Calculated properties

formula; system; functional; remark; base-10 logarithm of the per-site net rate in s⁻¹ at 150 °C, assuming no competing reactions; base-10 logarithm of the per-site net rate in s⁻¹ at 250 °C, assuming no competing reactions; base-10 logarithm of the per-site net rate in s⁻¹ at 350 °C, assuming no competing reactions; base-10 logarithm of the per-site net rate in s⁻¹ at 450 °C, assuming no competing reactions
bare amorphous HfO2; "reaction C4H9S* → C4H8 + S* + H* at a full inhibitor layer of butanethiol (bound by BuSH → C4H9S* + H*; 0.8 per nm²), 1.19 nm² cell"; transition-state theory on ωB97M-V//r²SCAN+rVV10; "r2SCAN+rVV10 missed its lab check on layers' densities and losses; one patch of a glass that a learned potential made"; -18.7; -12.5; -8.4; -5.3